LAK ΔSCF on r2SCAN geometries gives an O atom (bonded to 1 Al at 1.86 Å and 2 Hf at 2.02 to 2.14 Å; bonded to the added Al; 2.1 Å into the amorphous HfO2 from the electrode's outer plane) at Al on Ti's site (0.3 Å outside the electrode's outer plane) in a stack of amorphous HfO2 between TiN(001) electrodes (remark: atoms' shifts narrowly missed their lab check; one small model of the interface; the stack has a lower, rebuilt form) an O 1s core-level shift relative to the same atom in the defect-free structure of 0.41 eV.
r2SCAN ΔSCF gives an O atom (neighbours Ga at 1.82 Å (which has 4 O), Zn at 1.98 Å (5 O), In at 2.08 Å (5 O)) in low-density a-InGaZnO4 (ρ = 5.24 g/cm³) (pristine, quenched model 7) (remark: not checked against measurements; a learned potential made the glass) a ΔEB(O 1s) with respect to the pristine-film O average of -0.39 eV.
LAK ΔSCF on r2SCAN geometries gives an O atom (neighbours Zn at 1.93 Å (which has 4 O), Zn at 1.97 Å (4 O), In at 2.08 Å (5 O)) in amorphous In-Zn-O with In:Zn = 1:5 (pristine, quenched model 1) (remark: not checked against measurements; a learned potential made the glass) a ΔEB(O 1s) with respect to the pristine-film O average of -0.30 eV.
PBEsol ΔSCF on r2SCAN geometries gives Al on Zr's site next to interstitial H in monoclinic ZrO2 (P21/c) (charge 0, atom: O with 1 H at 0.97 Å, 1 Al at 2.13 Å and 2 Zr at 2.32 Å, 1.0 Å from the defect) (remark: such values missed their lab check) an O 1s core-level shift relative to the same site in the perfect crystal of 1.79 eV and an O 1s XPS chemical shift vs. the mean of all oxygen sites in the defect-free crystal of 1.56 eV.
r2SCAN ΔSCF on r2SCAN+rVV10 geometries gives an O atom (in C5H7O2; bonded to C, and to Hf of the surface; accepting an H bond from O; one of 2 alike) of reacted acetylacetone (enol) (split into C5H7O2 (on Hf) and H (on O)) on hydroxylated monoclinic HfO2(-111) surface (2.3 terminal OH/nm², 2.3 bridging OH/nm²) (surface concentration Γ = 0.76 nm⁻²) (remark: not checked against measurements; other products may be lower) a core-level shift (CLS) of O 1s with respect to O bound to C in the free acetylacetone molecule of -0.46 eV, an initial-state part of the O 1s shift (relative to O bonded to C in gaseous Hacac) of 0.83 eV and a final-state (screening) part of the O 1s shift (relative to O bonded to C in gaseous Hacac) of -1.29 eV.
r2SCAN ΔSCF on r2SCAN+rVV10 geometries gives an O atom (bonded to Mo) of intact adsorbed MoO2Cl2 on clean Ge(100)-p(2×2) with buckled dimers (surface concentration Γ = 0.78 nm⁻²) (remark: not checked against measurements; less sure, as electrons probably drifted into a level that the hole pulls down) an O 1s BE shift (reference: O attached to Mo in MoO2Cl2 vapor) of -2.71 eV and a final-state relaxation contribution to the O 1s chemical shift from oxygen bonded to molybdenum in the free MoO2Cl2 molecule of -2.56 eV.
r2SCAN ΔSCF gives the H_i-O_i associate in diamond cubic Si (charge -1, atom: O with 2 Si at 1.60 to 1.68 Å, part of the defect) (remark: such values missed their lab check; one k-point can split like atoms by about 0.3 eV) an O 1s XPS chemical shift vs. interstitial O (q = 0) of -0.99 eV, an initial-state O 1s binding-energy shift with respect to the O interstitial with charge 0 of -0.79 eV and a final-state relaxation contribution to the O 1s BE shift (reference: O interstitial at charge 0) of -0.20 eV.
PBEsol ΔSCF on r2SCAN geometries gives the F_O-V_In associate in bixbyite In2O3 (#206) (charge -2, on the In site with 6 O at 2.18 Å, atom: O with 3 In at 2.04 to 2.13 Å, 2.4 Å from the defect) (remark: such values missed their lab check) an O 1s core-level shift (CLS) referenced to the ideal bulk crystal of -1.46 eV.
HSE06 ΔSCF on r2SCAN geometries predicts that an O atom (of a hydroxyl; neighbours Ga at 1.93 Å (which has 5 O), In at 2.12 Å (5 O); H at 0.993 Å; 0.99 Å from the defect) at interstitial H (charge +1; as a hydroxyl; nearest metals Ga at 2.4 Å, In at 2.6 Å, In at 2.6 Å, In at 2.9 Å and In at 3.2 Å) in amorphous In-Ga-O with In:Ga = 1:1 (remark: a learned potential made the glass; without the cell's charged background, about 0.2 eV higher per unit of positive charge) has a ΔEB(O 1s) with respect to the pristine-film O average of 1.70 eV.
PBEsol ΔSCF on r2SCAN geometries gives the C_O-V_O associate in β-Ga2O3 (charge +2, on the O site with 4 Ga at 1.87 to 2.08 Å and the O site with 3 Ga at 1.84 to 1.94 Å, atom: O with 1 C at 1.57 Å and 2 Ga at 1.94 to 1.96 Å, 1.6 Å from the defect) (remark: such values missed their lab check) an O 1s core-level shift relative to the same site in the perfect crystal of 2.37 eV and an O 1s XPS chemical shift vs. the mean of all oxygen sites in the defect-free crystal of 2.48 eV.
r2SCAN ΔSCF gives a F_O center in cubic Sc2O3 (#206) (charge -1, atom: O with 4 Sc at 2.02 to 2.10 Å, 4.3 Å from the defect) (remark: such values missed their lab check) an O 1s core-level shift (CLS) referenced to the ideal bulk crystal of -0.41 eV, an O 1s initial-state CLS vs. defect-free bulk of -0.36 eV and a screening contribution to the O 1s binding-energy shift with respect to the pristine crystal of -0.05 eV.
r2SCAN ΔSCF gives the Ge_Al-H_i associate in α-Al2O3 (charge 0, atom: O with 3 Al at 1.83 to 1.95 Å and 1 Ge at 2.02 Å, 2.0 Å from the defect) (remark: such values missed their lab check) an O 1s core-level shift (CLS) referenced to the ideal bulk crystal of -0.55 eV, an O 1s initial-state CLS vs. defect-free bulk of -0.26 eV and a screening contribution to the O 1s binding-energy shift with respect to the pristine crystal of -0.29 eV.
HSE06 ΔSCF on r2SCAN+rVV10 geometries gives an O atom (in ClMoO2; bonded to Mo; accepting an H bond from O; one of 2 alike) of the adsorbed product of the step O-H* + MoO2Cl2 → O-MoO2Cl* + HCl on OH/4H-SiC(0001) (1 OH on every top-layer Si) (surface concentration Γ = 1.02 nm⁻²) (remark: not checked against measurements; an idealized termination; the product may have lower forms; less sure, as electrons probably drifted into a level that the hole pulls down) an O 1s BE shift (reference: O attached to Mo in MoO2Cl2 vapor) of -3.00 eV.
HSE06 ΔSCF on r2SCAN geometries predicts that the F_O-V_Mg associate in periclase (MgO) (charge -1, atom: O with 5 Mg at 1.98 to 2.05 Å, 2.2 Å from the defect) (remark: such values missed their lab check) has an O 1s core-level shift (CLS) referenced to the ideal bulk crystal of -1.14 eV.
LAK ΔSCF on r2SCAN geometries predicts that an O atom (neighbours Zn at 2.00 Å (which has 4 O), In at 2.08 Å (5 O), Zn at 2.10 Å (4 O), In at 2.13 Å (6 O); 3.52 Å from the defect) at interstitial H (charge -1; as H on metal; nearest metals Zn at 1.7 Å, In at 2.0 Å, In at 2.6 Å, Zn at 3.0 Å and Ga at 3.1 Å) in In-Ga-Zn oxide (amorphous, 5:1:6 metal atomic ratio) (remark: not checked against measurements; a learned potential made the glass; usually not the lowest form at this charge; without the cell's charged background, about 0.2 eV higher per unit of positive charge) has a ΔEB(O 1s) with respect to the pristine-film O average of 0.25 eV.
HSE06 ΔSCF on r2SCAN geometries predicts that an O atom (neighbours In at 2.17 Å (which has 6 O), In at 2.20 Å (3 O), In at 2.23 Å (6 O), In at 2.34 Å (6 O); 3.5 Å from the defect) at an O vacancy (charge 0; the missing O was bonded to 3 In; nearest metals In at 1.7 Å, In at 1.8 Å, In at 2.8 Å, In at 3.3 Å and In at 3.7 Å) in amorphous In-Zn-O with In:Zn = 2:1 (remark: not checked against measurements; a learned potential made the glass) has a ΔEB(O 1s) with respect to the pristine-film O average of -0.34 eV.
HSE06 ΔSCF predicts that an O atom (bonded to 2 Si at 1.61 to 1.62 Å with an angle of 135°; 3.0 Å from the defect's centre; 3.1 Å into the amorphous SiO2 from the interface) at an O vacancy with added 2 F (charge 0; 0.4 Å into the amorphous SiO2 from the interface) in a stack of structural model 2 of SiO2 on (001)-oriented Si (remark: atoms' shifts narrowly missed their lab check; one small model of the interface) has an O 1s core-level shift relative to the same atom in the defect-free structure of 0.26 eV.
r2SCAN ΔSCF predicts that Mg on Si's site next to interstitial H in α-quartz SiO2 (P3221) (charge -1, atom: O with 1 H at 0.99 Å, 1 Si at 1.64 Å and 1 Mg at 2.07 Å, 1.0 Å from the defect) (remark: such values missed their lab check) has an O 1s core-level shift (CLS) referenced to the ideal bulk crystal of 0.06 eV, an O 1s initial-state CLS vs. defect-free bulk of -0.18 eV and a screening contribution to the O 1s binding-energy shift with respect to the pristine crystal of 0.24 eV.
PBEsol ΔSCF on r2SCAN+rVV10 geometries gives an O atom (bonded to C, and to Mo of the surface) of intact adsorbed tricarbonyl(2,3-dimethylbutadiene)ruthenium on Mo(110), with half a layer of O in threefold hollows (2×1) (coverage 0.89 per nm²) (remark: not checked against measurements; at best metastable, as a reacted form is lower) a shift in oxygen 1s binding energy, after addition of the substrate's work function before adsorption, from that of oxygen bonded to carbon in Ru(dmbd)(CO)3 vapour of -3.14 eV.
PBEsol ΔSCF on r2SCAN geometries gives an O atom (bonded to 4 Hf at 2.06 to 2.56 Å; 3.8 Å into the amorphous HfO2 from the electrode's outer plane) in a stack of TaN(001)/a-HfO2/TaN(001) stack with 4.8 extra O atoms per nm² (remark: atoms' shifts narrowly missed their lab check; one small model of the interface; the stack has a lower, rebuilt form; the shift's zero is unsure by a few tenths of an eV) a ΔBE(O 1s) vs. the mean in amorphous HfO2 at 3–5.5 Å from the metal of 0.33 eV, an initial-state O 1s binding-energy shift, referenced to the average in the a-HfO2 at 3–5.5 Å from the metal of 0.34 eV and a ΔBE(O 1s) from final-state screening (vs. a-HfO2 average at 3–5.5 Å from the metal) of -0.01 eV.
LAK ΔSCF on r2SCAN geometries gives an O atom (neighbours In at 2.10 Å (which has 6 O), In at 2.12 Å (5 O), In at 2.14 Å (6 O)) in In-Ga-Zn oxide (amorphous, 3:1:1 metal atomic ratio) (pristine, quenched model 3) (remark: not checked against measurements; a learned potential made the glass) a ΔEB(O 1s) with respect to the pristine-film O average of -0.34 eV.
r2SCAN ΔSCF gives a hydroxyl's O at interstitial H (charge -1; with two electrons trapped on metals) in In-Ga-Zn oxide (amorphous, 10:1:1 metal atomic ratio) (remark: a learned potential made the glass; without the cell's charged background, about 0.2 eV higher per unit of positive charge; most sites may ionize in a larger cell; some sites aren't minima in HSE06; most sites include a lasting rearrangement of the glass; most sites are probably less stable than at charge +1) an average O 1s chemical shift from the mean oxygen binding energy in the defect-free film (17 sites) of 1.48 eV, an O 1s chemical shift with respect to the average O 1s binding energy in the defect-free film, lowest of 17 sites of 0.45 eV, an O 1s core-level binding energy shift relative to the O average in the defect-free film (maximum over 17 sites) of 2.20 eV, a mean O 1s binding energy of the 4 sites bound to 2 In minus that of all O atoms in the defect-free film of 1.19 eV, an average O 1s binding energy of the 3 sites bonded to 2 In and 1 Zn minus the average for O in the defect-free film of 1.65 eV and a mean O 1s binding energy of the 7 sites bound to 3 In minus that of all O atoms in the defect-free film of 1.49 eV.
LAK ΔSCF on r2SCAN geometries predicts that an O atom (neighbours In at 2.03 Å (which has 5 O), In at 2.09 Å (5 O), In at 2.19 Å (6 O); 2.68 Å from the defect) at an O vacancy (charge +2; the missing O was bonded to 3 In and 1 Ga; nearest metals Ga at 2.1 Å, In at 2.5 Å, In at 2.5 Å, In at 2.6 Å and Zn at 2.8 Å) in In-Ga-Zn oxide (amorphous, 4:1:1 metal atomic ratio) (remark: not checked against measurements; a learned potential made the glass; without the cell's charged background, about 0.2 eV higher per unit of positive charge) has a ΔEB(O 1s) with respect to the pristine-film O average of -0.13 eV.
LAK ΔSCF on r2SCAN geometries gives an O atom (neighbours Ga at 1.94 Å (which has 5 O), Zn at 1.96 Å (4 O), In at 2.21 Å (6 O), In at 2.25 Å (5 O); 2.45 Å from the defect) at an O vacancy (charge 0; the missing O was bonded to 3 In and 1 Zn; nearest metals In at 1.9 Å, In at 2.2 Å, Zn at 2.3 Å, In at 2.3 Å and Zn at 3.2 Å) in In-Ga-Zn oxide (amorphous, 4:2:3 metal atomic ratio) (remark: not checked against measurements; a learned potential made the glass; it may ionize in a larger cell) a ΔEB(O 1s) with respect to the pristine-film O average of -0.21 eV.